Calculated properties

β-Ga₂O₃ [C2/m], Mo substitutional on Ga, on the Ga site with 4 O neighbours at a mean 1.84 Å, net spin 0 μB at charge +3 and 1 μB at charge +2, in a metastable form at charge +2
functional: r²SCAN
remark: the host also self-traps holes; such barriers missed their lab check, and real ones can be far lower
classical hole-capture energy barrier from the crossing of the configuration-coordinate curves, initial charge +2: 0.00 eV
Marcus activation energy for hole capture by the defect in charge state +2: 0.00 eV

HfZrO4 [Pc], N on O's site, on the O site with 2 Hf + 1 Zr neighbours at a mean 2.11 Å, net spin 0 μB at charge +1 and 1 μB at charge 0
functional: DD-r2SCAN
remark: a lower electronic state was found; one charge is never the lowest (negative U); one vibration describes it poorly; the host also self-traps holes; such barriers missed their lab check, and real ones can be far lower
classical hole-capture energy barrier from the crossing of the configuration-coordinate curves, initial charge 0: 0.01 eV

rutile SnO₂ [P4₂/mnm], Re substitutional on Sn, net spin 0 μB at charge +3 and 1 μB at charge +2
functional: DD-r2SCAN
remark: such barriers missed their lab check, and real ones can be far lower
electron capture barrier Eb (classical, CCD, initial charge state q = +3): 1.28 eV
Marcus barrier height for electron trapping at the defect with charge +3: 1.26 eV
classical hole-capture energy barrier from the crossing of the configuration-coordinate curves, initial charge +2: 0.01 eV
Marcus activation energy for hole capture by the defect in charge state +2: 0.01 eV

corundum (Al₂O₃), Mn substitutional on Al, net spin 4 μB at charge 0 and 5 μB at charge -1
functional: HSE
remark: the carrier changes its orbital on the way; such barriers missed their lab check, and real ones can be far lower
electron capture barrier Eb (classical, CCD, initial charge state q = 0): 0.98 eV
Marcus barrier height for electron trapping at the defect with charge 0: 1.02 eV
Marcus activation energy for hole capture by the defect in charge state -1: 0.74 eV

monoclinic HfO2 [P21/c], La on Hf's site next to interstitial Cu, net spin 0 μB at charge +2 and 1 μB at charge +1, in a metastable form at charge +1
functional: DD-r2SCAN
remark: the host also self-traps holes; such barriers missed their lab check, and real ones can be far lower
classical hole-capture energy barrier from the crossing of the configuration-coordinate curves, initial charge +1: 0.01 eV
Marcus activation energy for hole capture by the defect in charge state +1: 0.01 eV

4H-SiC [P63mc], Ga on Si's site next to interstitial H, on the quasi-cubic site of Si, net spin 1 μB at charge -1 and 0 μB at charge -2
functional: HSE
remark: one charge is never the lowest (negative U); the pair isn't bound at some charges; from an extrapolated curve; such barriers missed their lab check, and real ones can be far lower
classical hole-capture energy barrier from the crossing of the configuration-coordinate curves, initial charge -2: 0.65 eV

MgO, Pd substitutional on Mg, net spin 1 μB at charge +1 and 2 μB at charge 0
functional: HSE
remark: such barriers missed their lab check, and real ones can be far lower
electron capture barrier Eb (classical, CCD, initial charge state q = +1): 1.09 eV
Marcus barrier height for electron trapping at the defect with charge +1: 1.35 eV
Marcus activation energy for hole capture by the defect in charge state 0: 0.10 eV

wurtzite GaN [P63mc], Li on Ga's site next to Mg on Ga's site, net spin 1 μB at charge -2 and 0 μB at charge -3
functional: DD-r2SCAN
remark: the pair isn't bound at some charges; such barriers missed their lab check, and real ones can be far lower
electron capture barrier Eb (classical, CCD, initial charge state q = -2): 0.11 eV
Marcus barrier height for electron trapping at the defect with charge -2: 0.14 eV
Marcus activation energy for hole capture by the defect in charge state -3: 0.74 eV

monoclinic ZrO2 [P21/c], Ir on Zr's site, net spin 4 μB at charge +3 and 3 μB at charge +2
functional: HISS
remark: the spin is unsure; the host also self-traps holes; such barriers missed their lab check, and real ones can be far lower
classical hole-capture energy barrier from the crossing of the configuration-coordinate curves, initial charge +2: 0.06 eV
Marcus activation energy for hole capture by the defect in charge state +2: 0.06 eV

AlN, Al-on-N antisite defect, net spin 2 μB at charge 0 and 1 μB at charge -1
functional: DD-r2SCAN
remark: from an extrapolated curve; such barriers missed their lab check, and real ones can be far lower
electron capture barrier Eb (classical, CCD, initial charge state q = 0): 0.66 eV

c-BN, B self-interstitial, net spin 1 μB at charge 0 and 0 μB at charge -1
functional: r²SCAN
remark: such barriers missed their lab check, and real ones can be far lower
electron capture barrier Eb (classical, CCD, initial charge state q = 0): 0.17 eV
Marcus barrier height for electron trapping at the defect with charge 0: 0.16 eV

InP, Tc substitutional on In, net spin 2 μB at charge +2 and 1 μB at charge +1
functional: HSE
remark: such barriers missed their lab check, and real ones can be far lower
classical hole-capture energy barrier from the crossing of the configuration-coordinate curves, initial charge +1: 0.01 eV
Marcus activation energy for hole capture by the defect in charge state +1: 0.01 eV

rhombohedral perovskite LaAlO₃, Mg substitutional on Al, net spin 3 μB at charge +2 and 2 μB at charge +1
functional: HSE
remark: the carrier changes its orbital on the way; from an extrapolated curve; such barriers missed their lab check, and real ones can be far lower
classical hole-capture energy barrier from the crossing of the configuration-coordinate curves, initial charge +1: 0.18 eV
Marcus activation energy for hole capture by the defect in charge state +1: 0.21 eV

tetragonal GeO₂, N substitutional on O, net spin 0 μB at charge +3 and 1 μB at charge +2
functional: DD-r2SCAN
remark: it has rearranged away from the named sites; one charge is never the lowest (negative U); the same atoms are lower as another defect; a lower electronic state was found; one vibration describes it poorly; the carrier changes its orbital on the way; such barriers missed their lab check, and real ones can be far lower
classical hole-capture energy barrier from the crossing of the configuration-coordinate curves, initial charge +2: 0.47 eV

Si, defect pair of a B substitutional and a Ga substitutional, net spin 0 μB at charge 0 and 1 μB at charge -1
functional: HISS
remark: the spin is unsure; from an extrapolated curve; such barriers missed their lab check, and real ones can be far lower
classical hole-capture energy barrier from the crossing of the configuration-coordinate curves, initial charge -1: 0.02 eV

anatase TiO₂, Ni substitutional on Ti, net spin 1 μB at charge -1 and 2 μB at charge -2
functional: r²SCAN
remark: the carrier changes its orbital on the way; the host also self-traps holes; from an extrapolated curve; such barriers missed their lab check, and real ones can be far lower
classical hole-capture energy barrier from the crossing of the configuration-coordinate curves, initial charge -2: 0.01 eV